Computed values

We ran HISS on Al on In's site with added H near the interface of amorphous HfO2 on amorphous In3GaZn2O8 (6.9 Å into the amorphous In3GaZn2O8 from interface 1) (remark: one site in one model; includes a wider rearrangement of the stack; not checked against measurements) and found that its H binding energy with E_F at the valence band edge of a-In3GaZn2O8 (free-atom reference, positive = bound) is 6.17 eV, its hydrogen binding energy (positive when bound, relative to the free atom) for a midgap Fermi level in amorphous In3GaZn2O8 is 4.58 eV and its binding energy of H relative to a free H atom (positive if bound), Fermi level at the CBM of amorphous In3GaZn2O8 is 2.99 eV.
When V_Ga decorated with H near the a-SiO2/a-InGaZnO4 interface (distance from interface 1 into the amorphous InGaZnO4: 2.6 Å) is calculated with hybrid DFT (HSE06) (remark: one site in one model; the defect moves or rebonds away from this site; includes a wider rearrangement of the stack; not checked against measurements), the H binding energy at fixed charge state q = +2 (free-atom reference, positive = bound) is 5.23 eV.